Computed values

crystal  symmetry  theory  result
NaScSe2  R-3m  derived from r2SCAN and from the RPA on formation and cohesion (on PBE's orbitals)  random-phase approximation (RPA) correction to the energy of formation 0.03 eV per atom
half-Heusler LiMgSb  -  PBE  calculated smallest direct gap 1.69 eV
rhombohedral AlBBaO4  R3c  DD-r2SCANH with spin-orbit coupling  DD-r²SCANH direct–fundamental gap difference E_g,dir − E_g 0.00 eV
LuTa4B4  Immm  PBE  density ρ 13.37 g/cm³; cohesive energy 7.44 eV per atom; DOS at E_F 0.59 per eV per atom